{"formula": "wurtzite aluminum nitride", "case": "substitutional calcium on the aluminum site (CaAl), charge 0, spin 1/2, about Cs symmetry, nucleus: Al with 4 N at 1.88 to 1.90 Å, 3.28 Å from the atom with the most spin, mean of 2 alike", "xc": "HSE06 hybrid DFT", "remark": "the isotropic part lacks core polarization", "²⁷Al isotropic hyperfine coupling constant [MHz]": 0.33, "axial part b of the aluminum-27 hyperfine interaction (A∥ = A_iso + 2b) [MHz]": 0.51}
{"formula": "sapphire (aluminum oxide)", "case": "carbon–carbon defect pair (CO–CO), charge +1, spin 1/2, about C1 symmetry, nucleus: Al with 5 O at 1.83 to 2.06 Å and 1 C at 2.09 Å, 2.09 Å from the atom with the most spin", "xc": "PBEsol on HSE06 geometries", "remark": "the isotropic part lacks core polarization", "²⁷Al isotropic hyperfine coupling constant [MHz]": 141, "axial part b of the aluminum-27 hyperfine interaction (A∥ = A_iso + 2b) [MHz]": 10.5}